K2S4TeZn2 (space group C2/m) was studied in r2SCAN+rVV10, where its E_form equals -0.9 eV/atom. Within r2SCAN+U, Co2HgO4 (space group Fd-3m) is found to have a net magnetic moment μ of 0.0 μB per atom. Within DFT (r2SCAN), Al2Ga2La (space group I4/mmm) is found to have a minimum over directions of the r2SCAN phonon-limited resistivity ρ at 300 K of 15.91 uOhm cm and a charge-carrier thermal conductivity κe (300 K) of 35 W/(m·K). Within DFT (r2SCAN), As4CaZr3 (space group Pm-3m) is found to have a minimum over directions of the r2SCAN phonon-limited resistivity ρ at 300 K of 35.35 uOhm cm, a resistivity anisotropy ρ_max/ρ_min (r2SCAN) of 1, a phonon contribution to the resistivity at 77 K (Ziman formula, r2SCAN meta-GGA) of 6.28 uOhm cm, a temperature coefficient of the phonon-limited resistivity at 300 K in r2SCAN of 0.35 % per K, a τ_Drude(300 K) of 6.5 fs and a ħω_p (r²SCAN) of 4.62 eV.